Simulation summary

Formula & Symmetry & Case & Functional & Remark & Result & experimental value \\
\hline
diamond-cubic germanium & Fd-3m & substitutional Se dopant, in its lowest form at each charge & HSE06 & - & (2+/+) CTL above the VBM 0.25 eV; pressure coefficient of the (+2/+1) transition level relative to the valence band maximum 8 meV/GPa; pressure coefficient of the (+2/+1) transition level relative to the conduction band, as depth below the CBM 43 meV/GPa & Ge (Fd-3m): defect level above the valence band = 0.22 eV (single crystal, for Se, double donor, singly ionised Se+ level, Fermi level spectroscopy) \\
amorphous multicomponent oxide with In, Ga and Zn cations in a mole ratio of 1:1:4 & - & In atom (bonded to 5 O at 2.08 to 2.27 Å), defect-free, quenched sample 6 & r2SCAN & such values missed their lab check, which had only other elements; a learned potential made the glass & ¹¹⁵In quadrupolar coupling constant C_Q -174 MHz; quadrupolar asymmetry 0.26 & - \\
surface step SiH$_{3}$SiH$_{2}$(ads) → SiH$_{3}$(ads) + SiH$_{2}$(ads) on RuSi(110) (CsCl type, Ru/Si termination) with 8.2 preadsorbed Si per nm² & - & 0.97 nm² cell & r2SCAN+rVV10//rev-vdW-DF2 & the same calculation in rev-vdW-DF2 missed its lab check on clean surfaces' barriers; the clean surface's value is doubtful & ΔΔE_TS (covered − clean, each vs. gas phase) 0.85 eV & - \\
Al$_{3}$Pd$_{2}$ & P-3m1 & isolated [2-1-10] wire in vacuum, 1.2 nm in diameter,, 30 atoms per repeat, as Al18Pd12 & RPBE on rescaled r2SCAN geometries & - & density of states at the Fermi level 0.399 states/(eV atom) & - \\
the gas-phase dissociative electron attachment e⁻ + BMe3(OMe2) → BMe2(OMe2) + CH3⁻ & - & - & r2SCAN-D4//ωB97X-D3(BJ) & not checked against measurements & thermochemical onset at 0 K 3.96 eV & - \\
the reaction MoO2(acac)2* → MoO2(acac)* + acac* on Mo(321) precovered with 5.4 Al per nm² & - & 1.67 nm² cell, acac: acetylacetonate & harmonic transition-state theory on optB88-vdW//rev-vdW-DF2 & the same calculation in rev-vdW-DF2 missed its lab check on clean surfaces' barriers; the barrier may be too high, as the path starts above the reactants' lowest state; may be too fast, as any rise to the separated fragments isn't counted & log₁₀ of the forward rate constant k$_{f}$ (s⁻¹) at 200 °C 4.8; log₁₀ of the forward rate constant k$_{f}$ (s⁻¹) at 300 °C 6.6; log₁₀ of the forward rate constant k$_{f}$ (s⁻¹) at 400 °C 7.8; log₁₀ of the surface reaction probability per collision from the gas phase at 300 °C 0.0 & - \\
ordered Hf$_{0.5}$Zr$_{0.5}$O$_{2}$ & Pc & Hf-site Si, net spin 0 μB at charge 0 and 1 μB at charge -1, in a metastable form at charge 0 & DD-r2SCAN + one-dimensional multiphonon theory with HSE06 coupling & from an extrapolated curve; such values missed their lab check badly, and real capture can be far faster & direct multiphonon electron capture cross-section at room temperature, charge state 0 3.5e-17 cm² & - \\
Cu (copper) & Fm-3m & cleavage along a (100) plane doped with Ga at Cu sites, 3.92 Ga per nm² or 1 per 4 primitive cells of the plane, neutral cell, cut between atomic planes 1.79 Å apart, with Ga in the crystal before cleaving & r2SCAN & - & Bader charge on Ga 0.28 e; shortest Ga-Cu interatomic distance 2.527 Å & - \\
a Si dangling bond (backed by three Si) near the interface of SiO2 on Si0.75Ge0.25(001) strained to Si & - & 0.8 Å into the Si0.75Ge0.25 from interface 2, total charge 0, reaction: Si• + H2 → Si-H + H & r2SCAN+rVV10 & one path at one site in one model; an end point may not be fully relaxed; the same calculation in HSE06 missed its lab check & E(separated products) − E(separated reactants) 1.26 eV & - \\
Si (silicon) & Fd-3m & Cu interstitial at the vacancy-type Frank partial, Burgers vector 1/3⟨111⟩, line along ⟨110⟩, fault plane (111), core structure: 5/7 ring, with every atom fourfold, one defect per 15.4 Å of line & HSE06 on r2SCAN geometries & the same calculation in r2SCAN missed its lab check & segregation energy to the dislocation with E$_{F}$ at VBM + 0.17 eV, sign chosen so that positive means attraction 0.41 eV; segregation energy to the dislocation with E$_{F}$ at VBM + 0.92 eV, sign chosen so that positive means attraction 0.76 eV & - \\
a-In-Ga-O (cation ratio In:Ga = 1:5) & - & O atom (bonded to 3 Ga; 3.38 Å from the defect) at an O vacancy (charge 0; the missing O was bonded to 4 Ga; nearest metals Ga at 1.5 Å, Ga at 2.0 Å, Ga at 2.3 Å, Ga at 2.4 Å and Ga at 3.3 Å) & LAK on r2SCAN geometries & such values missed their lab check; a learned potential made the glass & ¹⁷O quadrupole coupling constant (C_Q) 4.73 MHz & - \\
BH$_{3}$* → BH$_{2}$* + H* on Ir(211) with 1.6 hfac ligands per nm² preadsorbed & - & 1.82 nm² cell, hfac: hexafluoroacetylacetonate & harmonic transition-state theory on optB88-vdW//rev-vdW-DF2 & the same calculation in rev-vdW-DF2 missed its lab check on clean surfaces' barriers; an adsorbed state may be short-lived; no saddle, as the path falls straight to the products; may be too fast, as any rise to the separated fragments isn't counted; a reactant or product has no intact minimum; further bonds break past the saddle & log10(k$_{rev}$/s⁻¹) at 300 °C, per site at unit coverages 11.0 & - \\
monoclinic HfO2 & P21/c & La on Hf's site next to La on Hf's site, charge -1, spin 1/2, about C1 symmetry, nucleus: La with 7 O at 2.24 to 2.44 Å, part of the defect, 4.36 Å from the atom with the most spin & HSE06 & this charge is never the stable one; the isotropic part lacks core polarization & smallest-magnitude principal value of the ¹³⁹La hyperfine tensor 5.69 MHz; ¹³⁹La A-tensor principal component (intermediate in magnitude) 5.77 MHz; largest-magnitude principal value of the HFC tensor A(¹³⁹La) 14.6 MHz & - \\
MgAl$_{2}$O$_{4}$ glass & - & one N2 molecule, at one cell's lowest site, centred 2.54 Å from the nearest atom of the undisturbed glass, closest contact N to Mg 2.45 Å & PBE0-D3(BJ) on r2SCAN+rVV10 geometries & not checked against measurements; a learned potential made the glass & binding energy of the dissolved species in the host (free gas as zero, negative if bound) 0.52 eV & - \\
bixbyite indium oxide & - & complex of In-site Ga and O-site N, charge +2, spin 1/2, on the In site with 6 O at a mean 2.19 Å, about C1 symmetry, nucleus: In with 5 O at 2.16 to 2.18 Å and 1 N at 2.54 Å, 2.54 Å from the atom with the most spin & DD-PBE0 on HSE06 geometries & the isotropic part lacks core polarization & isotropic hyperfine coupling constant a$_{iso}$ for ¹¹⁵In -58.7 MHz; ¹¹⁵In dipolar hyperfine coupling T (A∥ = A$_{iso}$ + 2T) -1.49 MHz & - \\
acid hydrolysis of the Ga–O bond in the Ga$_{2}$O$_{3}$ cluster model Ga(OH)F(H$_{2}$O)-OGa(OH)$_{2}$(H$_{2}$O) by aqueous H$_{3}$O⁺ & - & 3 further explicit waters, etchant at 1 mol/L, hydrolysis & ωB97M-V/SMD//B3LYP-D4 & this method missed its lab check; the change with temperature is unreliable; the metal has fewer neighbors than in many solids, so may react far more easily than its film; the metal may hold too few waters; ωB97M-V's barriers on metals are below measured ones; forms with a further bridge, which can be much lower, were left out & free energy of activation ΔG$_{act}$ (80 °C, max. rise from reactants or any prior minimum) 56.1 kJ/mol; log10 k (Eyring, per bond, k in s⁻¹, 80 °C, 1 M etchant) 4.6; free energy of activation ΔG$_{act}$ (160 °C, max. rise from reactants or any prior minimum) 58.6 kJ/mol; log10 k (Eyring, per bond, k in s⁻¹, 160 °C, 1 M etchant) 5.9 & - \\